* CdZrN2 (space group I41/amd, No. 141): WC bulk modulus B 189 GPa
* In3Al2PSb4 (space group C2, No. 5), (001) in-plane biaxial strain of +1.5%: evGW@r²SCAN theoretical minimum direct band gap 1.078 eV
* Fe3Co3Pt2 (space group Fmmm, No. 69): EAM (force field) min. optical phonon freq. at Γ (imag. as negative) 68.20 cm^-1
* Ta4ZnTlC2 (space group P-6m2): mBEEF (remark: doubtful: it includes the strain energy of another functional's geometry) enthalpy of formation -0.31 eV atom⁻¹